ThBe2C2 [I4/mcm] by r2SCAN -> theoretical density 7.46 g/cc, atomisation energy per atom 6.07 eV per atom, density of states at the Fermi energy 0.051 per eV per atom
Be2Bi3 [P-3m1], NM calculation by r2SCAN+rVV10 -> theoretical density 8.65 g/cc, atomisation energy per atom 2.93 eV per atom, density of states at the Fermi energy 0.338 per eV per atom
O5PV [P6_3/m] by r2SCAN -> theoretical density 2.90 g/cc, E_hull (compound itself excluded from the hull) 360 meV/atom, atomisation energy per atom 5.25 eV per atom
BiGeSe4 [P3] by r2SCAN+rVV10 -> theoretical density 6.25 g/cc, E_hull (compound itself excluded from the hull) 75 meV/atom, atomisation energy per atom 3.16 eV per atom
BMgTi3 [Pm-3m] by r2SCAN -> theoretical density 3.59 g/cc, atomisation energy per atom 4.54 eV per atom, density of states at the Fermi energy 0.512 per eV per atom
Sr2Co2ScN3 [C2/m] by r2SCAN -> theoretical density 4.94 g/cc, atomisation energy per atom 4.86 eV per atom, density of states at the Fermi energy 0.112 per eV per atom
Ir2O7Sn [P2_1/c] by r2SCAN+rVV10 -> theoretical density 9.33 g/cc, E_hull (compound itself excluded from the hull) 62 meV/atom, atomisation energy per atom 4.98 eV per atom, density of states at the Fermi energy 0.26 per eV per atom
Bi2CaS6Zr [P2/c] by r2SCAN -> theoretical density 4.48 g/cc, E_hull (compound itself excluded from the hull) 62 meV/atom, atomisation energy per atom 4.19 eV per atom
AlRhSr [I4/mmm] by r2SCAN -> theoretical density 4.47 g/cc, E_hull (compound itself excluded from the hull) 35 meV/atom, atomisation energy per atom 4.35 eV per atom, density of states at the Fermi energy 0.39 per eV per atom
Heusler Co2SnTi by r2SCAN -> theoretical density 8.50 g/cc, atomisation energy per atom 4.72 eV per atom, density of states at the Fermi energy 0.214 per eV per atom [experimental value: density = 8.49 g/cm³ (AlCu2Mn type, X-ray density)]
IrO5V2 [Pc] by r2SCAN+U -> theoretical density 7.39 g/cc, E_hull (compound itself excluded from the hull) 132 meV/atom
Fe2O19Ti8 [C2/m] by r2SCAN+U -> theoretical density 4.37 g/cc, E_hull (compound itself excluded from the hull) 20 meV/atom
At5GaMg [P-1] by r2SCAN+rVV10 -> theoretical density 6.67 g/cc, E_hull (compound itself excluded from the hull) 10 meV/atom
Ca2Y3Co5C5 [P-4] by r2SCAN -> theoretical density 4.97 g/cc, atomisation energy per atom 5.41 eV per atom, density of states at the Fermi energy 0.572 per eV per atom
HfTe [P4/nmm] by r2SCAN -> theoretical density 9.85 g/cc, atomisation energy per atom 5.10 eV per atom, density of states at the Fermi energy 0.599 per eV per atom
B3Nb5 [I4/mcm] by r2SCAN -> theoretical density 7.76 g/cc, E_hull (compound itself excluded from the hull) 117 meV/atom, atomisation energy per atom 6.89 eV per atom, density of states at the Fermi energy 0.64 per eV per atom